{"formula": "Na2CaHfTe4", "sg": "P2/m", "xc": "rev-vdW-DF2", "mean atomic volume [Å³ per atom]": 30.0}
{"formula": "H4SnNI3", "sg": "#146", "case": "in the unit cell of H4SnNBr3", "xc": "GAM", "remark": "without LO-TO splitting", "maximum zone-center phonon frequency (no LO-TO splitting) [cm-1]": 3461}
{"formula": "D019 YAl3", "sg": "P63/mmc", "xc": "DFT-PBEsol", "remark": "doubtful", "mean density of states in a window of roughly ±0.2 eV centred on EF [states/eV per atom]": 0.340}
{"formula": "Ba3PdO4", "sg": "#139", "xc": "GW (G0W0@r2SCAN)", "theoretical direct gap Eg,dir [eV]": 3.303}
{"formula": "HfCuGe", "sg": "P63/mmc", "xc": "PET-OMat-S (machine-learned potential)", "wavenumber of the lowest-lying optical phonon at the Brillouin zone centre (negative if imaginary) [cm-1]": 73.30}
{"formula": "CaRu2GeAs", "sg": "#107", "case": "+1% (100) biaxial strain, out-of-plane dimension fixed", "xc": "rVV10", "mean density of states in a window of roughly ±0.2 eV centred on EF [states/eV per atom]": 0.581, "ΔE vs. the undeformed cell [meV/atom]": 2.560, "average in-plane stress (σxx + σyy)/2 (tensile > 0) [GPa]": 2.142}
{"formula": "NaCuF6", "sg": "R-3m", "case": "at 1.5 GPa", "xc": "DFT-PBEsol", "mean atomic volume [Å³ per atom]": 11.5}
{"formula": "Zn2GeSiN4", "sg": "I-42m", "case": "-3% uniaxial strain along [001], other dimensions held", "xc": "DFT-PBEsol", "theoretical direct gap Eg,dir [eV]": 2.010}
{"formula": "FePb", "sg": "Cmmm", "xc": "hybrid DFT (HSE06)", "magnetic moment per atom [μB per atom]": 1.49}
{"formula": "InB4Sb5", "sg": "Imm2", "xc": "SevenNet-0 (machine-learned potential)", "mean atomic volume [Å³ per atom]": 20.9}
{"formula": "La2CuAu", "sg": "#38", "case": "in the unit cell of La2PtAu", "xc": "DFT (r2SCAN)", "mean density of states in a window of roughly ±0.2 eV centred on EF [states/eV per atom]": 0.739, "mean Fermi velocity ⟨vF⟩ [10⁵ m/s]": 3.723, "Drude plasma energy ħω_p averaged over directions [eV]": 3.680, "direction-averaged ρλ [10⁻¹⁶ Ω m²]": 17.88}
{"formula": "MoSi2C3", "sg": "I-4m2", "xc": "hybrid DFT (HSE06)", "remark": "doubtful: it includes the strain energy of another functional's geometry", "E_form [eV/atom]": 0.27}